* hexagonal Mg$_6$ZnGa$_2$ (P-62m, No. 189): hybrid DFT (HSE06) enthalpy of formation -0.11 eV per atom
* tetragonal Co$_3$Pt (I4/mmm, No. 139): MACE-MPA-0 (machine-learned potential) enthalpy of formation -0.06 eV per atom
* orthorhombic NiAu$_5$In$_2$ (Pmm2, No. 25): MACE-MPA-0 (machine-learned potential) enthalpy of formation -0.08 eV per atom
* Ba2CdP2 (Cmc21): DFT (r2SCAN) enthalpy of formation -1.07 eV per atom
* rhombohedral HfTiCSi (R3m, No. 160): rev-vdW-DF2 (remark: doubtful: it includes the strain energy of another functional's geometry) enthalpy of formation -0.78 eV per atom
* orthorhombic BeCu$_2$PbTe$_4$ (Ama2, No. 40): SevenNet-0 (machine-learned potential) enthalpy of formation -0.19 eV per atom
* ScAg2BiS4 (P2/m): hybrid DFT (HSE06) enthalpy of formation -0.80 eV per atom
* tetragonal ordered Hf$_{0.75}$Zr$_{0.25}$Cu (P4/mmm, No. 123): DFT (r2SCAN) (remark: doubtful) enthalpy of formation -0.11 eV per atom
* tetragonal Y$_2$Ni$_3$AlGe$_4$ (P-4m2, No. 115): BEEF-vdW (remark: doubtful: it includes the strain energy of another functional's geometry) enthalpy of formation -0.63 eV per atom
* tetragonal ZrTi$_2$Si$_3$ (I4/mmm, No. 139): DFT (r2SCAN) enthalpy of formation -0.39 eV per atom
* Sn2Te (Cmcm): DFT (r2SCAN) (remark: doubtful: it includes the strain energy of another functional's geometry) enthalpy of formation -0.06 eV per atom
* rhombohedral CBrAs (R3m, No. 160): RPA@r²SCAN enthalpy of formation 0.94 eV per atom
* NaRuFeP2 (C2): DFT (r2SCAN) enthalpy of formation -0.53 eV per atom
* tetragonal Ti$_2$CoAu (P4/mmm, No. 123): DFT (r2SCAN) enthalpy of formation -0.37 eV per atom
* cubic NiRu (Pm-3m, No. 221): DFT (LDA) enthalpy of formation 0.29 eV per atom
* monoclinic CoTeCl (C2/m, No. 12): rVV10 enthalpy of formation -0.46 eV per atom